DFT results

| Compound | Case | Method | Remark | Removal energy (at the easiest site found, with any ligands taken from the surface) [eV] |
|---|---|---|---|---|
| GaN(0001), with OH on three in four of the top Ga atoms and H2O on the rest, after adsorbing 5.7 HCl per nm² | removal of one surface atom as GaCl3(g), 1.05 nm² cell | RPBE//r2SCAN+rVV10 | not checked against measurements; a rebuilt layer, which a real surface needn't reach; an upper bound; the polar slab has an unscreened field; the starting surface has a lower form | 1.36 |